Computed values

At the B3LYP-D4/C-PCM with no outer waters level, Ni(NH2OH)(OH)(H2O)4⁺ (aq) (octahedral, triplet, ligand bound by 1 amine N, protonated at O on N; ligand, in any protonation state: hydroxylamine) shows a distance from the most positive H to its bonded O atom of 0.971 Å, an E_ZPE of 402.8 kJ mol⁻¹ and a Ni coordination number of 6. At the hybrid DFT (HSE06) level, Sn on Ga's site next to a vacancy of N in wurtzite GaN (P63mc) (in its lowest form at each charge) (remark: not checked against measurements) shows a relaxation volume for q = +1, EF at the VBM of 5.0 Å3, a relaxation volume for q = +1, EF at the CBM of 11.1 Å3, a rate of change of the formation energy with equibiaxial tensile strain in (001), charge +1, Fermi level at the top of the valence band of -97 meV/%, a minimum ∂E_form/∂ε over orientations, uniaxial tension along [100] with lateral relaxation, charge state +1, Fermi level at Ev of -73 meV/% and a max. dE_f/dε over orientations (uniaxial stress ∥ [100], tensile ε > 0, q = +1, EF = E_VBM) of 21 meV/%. At the DFT (r2SCAN) level, an O atom (bonded to 4 In; 2.76 Å from the defect) at interstitial H (charge -1; as a hydroxyl; nearest metals In at 2.4 Å, In at 2.5 Å, In at 2.7 Å, In at 2.9 Å and In at 2.9 Å) in amorphous-phase In2O3 (remark: not checked against measurements; a learned potential made the glass; it may ionize in a larger cell; metals trap two of the electrons, and in HSE06 such forms are almost never as stable as charge +1; includes a lasting rearrangement of the glass; without the cell's charged background, about 0.2 eV higher per unit of positive charge; with the core hole its sign may differ) shows an initial-state chemical shift of the O 1s binding energy from its mean in the defect-free film of 0.21 eV and a ΔEB(O 1s, initial state) with respect to the same site in the defect-free cell of 0.06 eV. At the r2SCAN ΔSCF on HSE06 geometries level, an O atom (bonded to 1 Al at 1.77 Å and 2 In at 2.07 to 2.15 Å; 2.5 Å from the defect's centre; 2.0 Å into the amorphous In3GaZn2O8 from the interface) at an O vacancy with added S (charge +4; 1.3 Å into the amorphous In3GaZn2O8 from the interface) in a stack of amorphous Al2O3 on amorphous In3GaZn2O8 (remark: atoms' shifts narrowly missed their lab check; one small model of the interface; includes a wider rearrangement of the stack; atoms move off their sites; the passivant doesn't stay bonded at the defect) shows an O 1s chemical shift relative to the same atom in the absence of the defect of 1.45 eV. At the rev-vdW-DF2 level, the reaction CH2C(CH2)N* → CH2CN* + CH2* on Si-terminated NiSi2(111) precovered with 15.6 Si per nm² (1.15 nm² cell) (remark: this method missed its lab check on clean surfaces' barriers; the surface itself rearranges; the barrier may be too low, as DFT didn't follow the whole path) shows a transition-state destabilisation relative to the clean surface, both energies referenced to the gas (positive = less stable) of 0.36 eV. At the RPBE at r2SCAN's lattice level, the O_i–Sc_Si pair in 4H-silicon carbide (#186) (polytype 4H, total charge Q = -3, local symmetry Cs) shows an interatomic distance d_O–Si from the defect O, averaged over 3 adjacent Si atoms of 1.785 Å. According to LAK on r2SCAN geometries, an O atom (bonded to 1 In, 1 Ga and 2 Zn; 3.79 Å from the defect) at an O vacancy holding two H (charge +2; as one H on metal and a hydroxyl; the missing O was bonded to 2 In and 2 Zn; nearest metals In at 1.9 Å, Zn at 2.1 Å, Zn at 2.2 Å, Ga at 3.1 Å and In at 3.2 Å) in amorphous In-Ga-Zn oxide (In:Ga:Zn = 1:1:4) (remark: such values missed their lab check; a learned potential made the glass) has a ¹⁷O C_Q of 2.98 MHz. According to rev-vdW-DF2//r2SCAN+rVV10, the removal of one surface atom as MoBr5(g) on Mo(211) slab, initially bare, with Br surface coverage of 12.4 atoms per square nanometre (0.97 nm^2 surface supercell) (remark: not checked against measurements; a rebuilt layer, which a real surface needn't reach; an upper bound; r2SCAN+rVV10's magnetism here may be an artefact) has a lowest removal energy found among the sites, with any ligands supplied by the surface of 0.90 eV. At the r2SCAN with HSE06 band edges + a polaron self-interaction correction level, Be_Hf in HZO (#2) (ordered alloy, at the chemical-potential limit that minimizes the defect formation energy, μ_Be = -4.85 eV and μ_Hf = -9.21 eV referenced to the elements) (remark: not checked against measurements) shows a defect formation energy of the -1 charge state for EF at the valence band edge of 5.74 eV. At the level of a mean-field microkinetic model on r2SCAN+rVV10//rev-vdW-DF2 (worse than guessing on published processes), thermal ALD of Ni2Al3 on Al-terminated Ni2Al3(10-11) from Ni(dmap)2, then Al(CH3)3 (doses: 10 Pa for 2 s then 100 Pa for 10 s, with 5 s purges, dmap: 1-dimethylamino-2-propoxide) (remark: this model missed its lab check; growth from the precursor alone may be false; the precursor already loosens a ligand as it lands; the model has no sink for the precursor's carbon, so any that stays limits growth; saturation is unsure, as dense layers rebuild the surface; self-limited growth, off the film's composition, with solid C favoured) shows a net Al growth per cycle at 100 °C of 0.16 atoms/nm² and a net Ni growth per cycle at 100 °C of 0.24 atoms/nm². According to PBE0-D3(BJ) on r2SCAN+rVV10 geometries, the reaction Zn-O + H2 → Zn-H + H-O of one molecule with one Zn-O bond in vitreous Zn2SiO4 (for one 1.94 Å Zn–O linkage taken as typical, its attacked Zn having 4 bonds to O and its outgoing O having 1 to Si and 2 to Zn, at 101° and 134° to the linkage) (remark: not checked against measurements; a learned potential made the glass; the search is unsure in glasses with a metal) has an energy of the molecular precursor state relative to the gas-phase molecule plus the empty glass of 0.40 eV. According to one-shot HSE06 on r2SCAN+rVV10 orbitals and geometries, the 4-cation-layer free-standing (110) slab of α-PbO2-structured TiO2 (Pbcn) (Miller indices referred to a 4.5 × 5.5 × 4.9 Å cell, 3 H2O adsorbed per 35 Å² surface cell on each side) (remark: not checked against measurements; these methods wrongly put other TiO2 phases below rutile) has an excess energy over bulk rutile (space group P42/mnm) and isolated H2O at 0 K of -88.6 meV per cation and an energy of the parent bulk crystal relative to bulk rutile (P42/mnm) of -8.7 meV per cation. According to DFT (r2SCAN), an O atom (bonded to 2 Ga and 2 Zn at 1.83 to 2.14 Å) in amorphous Ga-Zn-O with Ga:Zn = 1:2 (pristine, quenched model 5) (remark: such values missed their lab check; a learned potential made the glass; the sign means little, as η is near 1) has a ¹⁷O C_Q of 1.80 MHz and a quadrupole asymmetry parameter η of 0.91. According to HSE06 (partly with r2SCAN force constants) + T-matrix, As_Al in alpha-alumina (#167) (charge state q = 0) (remark: not checked against measurements) has a lowest resonant phonon-scattering frequency, sharp or broad, from the scattering phase shifts of 4.8 THz. At the DFT (r2SCAN) level, interstitial platinum (Pt_i) diffusion in ruthenium monosilicide (#221) shows a local magnetic moment on Pt in the most stable configuration of 0 Bohr magnetons, a ΔV_rel (ground state) of 29.6 Å3, a minimum Pt-Si distance in the ground state of 2.57 Å and a minimum Pt-Ru distance in the ground state of 2.64 Å. At the r2SCAN+rVV10 level, isolated Re atom on defective free-standing ML 1H-WSe2 (one V_Se, upper Se sublayer) (adatom site after deposition from below) shows a Bader charge of Re of 0.52 e, a site-projected moment of Re (Hirshfeld scheme) of 0.13 Bohr magnetons, a total magnetization of 1 Bohr magnetons, a nearest-neighbour Re–W distance of 2.20 Å and a nearest-neighbour Re–Se distance of 2.36 Å. At the DFT (r2SCAN) level, boron arsenide (#216) (compressed along the [100] axis, cell otherwise free to relax) shows a (V − V0)/V0 at 0.8% strain in compression of -0.5 %, a (V − V0)/V0 at 2% strain in compression of -1.2 %, a (V − V0)/V0 at 4% strain in compression of -2.4 %, a (V − V0)/V0 at 6% strain in compression of -3.4 %, a (V − V0)/V0 at 8% strain in compression of -4.4 % and a (V − V0)/V0 at 10% strain in compression of -5.2 %. At the DD-r2SCAN level, the V_Ga–Hf_Ga pair in monoclinic gallium oxide (at Ga sites with 4 O neighbors (average 1.84 Å) and 4 O neighbors (average 1.84 Å), spin moment 2 μB in the 0 charge state and 1 μB in the -1 charge state) (remark: it has rearranged away from the named sites; one charge is never the lowest (negative U); the host also self-traps holes; such values missed their lab check) shows a full width at half maximum of the emission band at 0 K for hole capture at charge -1 of 0.58 eV. At the r2SCAN+rVV10+SOC level, substitutional Y on the Mo site with an adjacent H adatom in freestanding single-layer 2H-MoS2 (remark: the same atoms are lower as another defect; such values missed their lab check) shows a (1+/0) level relative to the valence band maximum of -0.12 eV, a donor ionization energy (1+/0) of 1.85 eV, an absolute (+1/0) transition level (vacuum level = 0) of -6.25 eV, an acceptor ionization energy (0/1-) of 0.81 eV, a (0/1-) level's depth below the conduction band minimum of 0.91 eV and an absolute (0/-1) transition level (vacuum level = 0) of -5.31 eV. According to LAK on r2SCAN geometries, an O atom (bonded to 3 Ga; to 3 Ga and 1 Zn without the defect; 2.32 Å from the defect) at an O vacancy holding one H (charge +1; as H on metal; the missing O was bonded to 1 Ga and 3 Zn; nearest metals Zn at 1.6 Å, Ga at 2.3 Å, Zn at 2.5 Å, Ga at 3.0 Å and Zn at 3.2 Å) in amorphous In-Ga-Zn oxide (In:Ga:Zn = 1:3:6) (remark: such values missed their lab check; a learned potential made the glass) has a ¹⁷O C_Q of 5.53 MHz. According to r2SCAN+rVV10//rev-vdW-DF2, the CH3CH2CCH adsorbate on the Co/Si-terminated CoSi2(110) facet (remark: the same calculation in rev-vdW-DF2 missed its lab check on binding energies) has an adsorption free energy in the harmonic approximation at 200 °C and 10 Pa of -1.55 eV, an adsorption free energy in the harmonic approximation at 300 °C and 10 Pa of -1.26 eV and an adsorption free energy in the harmonic approximation at 400 °C and 10 Pa of -0.97 eV. According to RPBE//rev-vdW-DF2, the reaction Pt(CH2CHCH2)2* → Pt(CH2CHCH2)(CH2CHCH)* + H* on Si-terminated PtSi(011) (axes b < a < c) precovered with 5.7 Cl per nm² (1.58 nm² cell) (remark: the layer rearranges into a higher form than its reference, and a lower one may exist; the barrier may be too low, as DFT didn't follow the whole path; the reactant is unbound in this method, so this means little) has an intrinsic activation energy of the surface step, from the adsorbed reactant of 0.88 eV. According to r2SCAN ΔSCF on r2SCAN+rVV10 geometries, an F atom (bonded to S, and to Hf of the surface) of intact adsorbed SF4 on amorphous HfO2 bearing 6.7 OH groups per square nanometer (coverage 0.84 × 10¹⁴ cm⁻²) (remark: not checked against measurements; one small patch, and a learned potential made the glass) has a F 1s BE relative to that of F bound to S in SF4 vapor (1.66 Å from the adjacent heavy atom) of -2.70 eV, an initial-state part of the F 1s shift (relative to F bonded to S in gaseous SF4, 1.66 Å from its heavy neighbour) of -0.69 eV and a final-state (screening) part of the F 1s shift (relative to F bonded to S in gaseous SF4, 1.66 Å from its heavy neighbour) of -2.01 eV. According to transition-state theory on HSE06-D3(BJ)//r2SCAN+rVV10, the reaction O-Fe(iPr-amd)* + HCOOH → O-Fe(O2CH)* + HiPr-amd (co-reactant's ligand exchange; following O-H* + Fe(iPr-amd)2 → O-Fe(iPr-amd)* + HiPr-amd; the grafted Fe is bonded to one O and one OH of the surface; iPr-amd = N,N'-diisopropylacetamidinato) on α-cristobalite SiO2(101) with 4.9 single silanols per nm² (1.63 nm² cell) (remark: r2SCAN+rVV10 missed its lab check on barriers; a lower path may exist; the products lie above the transition state) has a log10 of the rate coefficient in s⁻¹ for crossing the barrier out of the adsorbed state at 100 °C of 11.2, a log10 of the rate coefficient in s⁻¹ for crossing the barrier out of the adsorbed state at 200 °C of 11.6, a log10 of the rate coefficient in s⁻¹ for crossing the barrier out of the adsorbed state at 300 °C of 11.8 and a log10 of the rate coefficient in s⁻¹ for crossing the barrier out of the adsorbed state at 400 °C of 12.0. According to DFT (r2SCAN), heavily bromine-doped SnO2 (P42/mnm) with 1.04% oxygen-site substitution (5.7×10²⁰ cm⁻³) (periodic impurities in the neutral charge state, lattice vectors from r2SCAN before doping, defect point group C2v, SOC off) (remark: not checked against measurements; another form is close in energy, and other methods may prefer it) has a valence-band shift ΔEv relative to the undoped crystal, aligned at the host cores of -0.004 eV, a retained spectral weight at the valence band maximum (VBM) of 96 %, a VBM weight on Br of 1.4 %, a conduction-band shift ΔEc relative to the undoped crystal, aligned at the host cores of -0.018 eV, a conduction-band-edge spectral weight after doping of 99 % and a bromine character of the conduction band edge of 0.6 %. According to r2SCAN-D4/SMD//B3LYP-D4 with no outer waters, the aqueous half-reaction [Sn(C6H5O7)(OH)2(H2O)]⁻ + 2 H⁺ + 2 e⁻ ⇌ [Sn(C6H5O7)(H2O)]⁻ + 2 H2O (ligand, in any protonation state: citrate) (remark: the same calculation in ωB97M-V/SMD missed its lab check; the method's mean absolute error on like measurements is 0.26 V) has a standard half-cell reduction potential versus SHE of 0.17 V. At the CCSD(T)//ωB97X-D3(BJ) level, the gas-phase dissociation P(NHMe)3 → P(NHMe)2 + NHMe (remark: not checked against measurements) shows a bond dissociation energy at 0 K of 3.31 eV. At the r2SCAN ΔSCF level, an O atom (neighbours Ga at 1.79 Å (which has 3 O), Ga at 1.87 Å (4 O), Zn at 2.01 Å (4 O); 3.62 Å from the defect) at an O vacancy (charge +2; the missing O was bonded to 1 In, 1 Ga and 1 Zn; nearest metals In at 2.1 Å, Zn at 2.3 Å, Ga at 2.6 Å, Ga at 3.7 Å and Ga at 3.9 Å) in amorphous In-Ga-Zn oxide (In:Ga:Zn = 1:2:1) (remark: not checked against measurements; a learned potential made the glass; without the cell's charged background, about 0.2 eV higher per unit of positive charge) shows an O 1s XPS binding energy shift vs. the mean over O atoms in the defect-free film of 0.68 eV. At the r2SCAN ΔSCF on HSE06 geometries level, an O atom (bonded to 2 Si at 1.60 to 1.71 Å with an angle of 128°; 2.2 Å from the defect's centre; 4.1 Å into the amorphous SiO2 from the interface at the Si face (0001) of 4H-SiC) at interstitial H (charge -1; 2.1 Å into the amorphous SiO2 from the interface at the Si face (0001) of 4H-SiC) in a stack of nitrided 4H-SiC/SiO2 stack with (0001) and (000-1) interfaces (remark: atoms' shifts narrowly missed their lab check; one small model of the interface) shows an O 1s chemical shift relative to the same atom in the absence of the defect of -1.96 eV. According to hybrid DFT (HSE06), an Al vacancy near the pseudomorphic Al0.5Ga0.5N/GaN(0001) interface (1.6 Å into Al0.5Ga0.5N from interface 1, Ga-face (0001) GaN against Al0.5Ga0.5N, site bonded to 4 N) (remark: one site in one model; the defect moves or rebonds away from this site; this method missed its lab check) has an a_iso (14N, atom with the most spin, q = +4) of 30.3 MHz. According to RPBE, interstitial O at the Σ3 (112)[1-10] symmetric tilt grain boundary in L12 Al3Sc (1 solute atom per 1.64 nm²) (remark: not checked against measurements; the cut leaves faces that lie above the crystal's plain ones) has a solute-induced change in the work of separation per solute atom in the Rice-Wang model, solute staying where cleavage leaves it (negative = embrittling) of -0.46 eV. According to hybrid DFT (HSE06), H-decorated O vacancy near the interface of amorphous Al2O3 on amorphous SiO2 (1.2 Å deep in a-Al2O3, measured from interface 2) (remark: one site in one model) has a M_tot (spin) for charge state 0 of 1 Bohr magnetons, a nearest-neighbor distance of the H atom, to Si, charge state 0 of 1.474 Å, a partial charge of the hydrogen atom from intrinsic atomic orbitals, charge state 0 of -0.16 e and a Hirshfeld spin on the main spin-bearing atom, Al, q = 0 of 0.43 Bohr magnetons.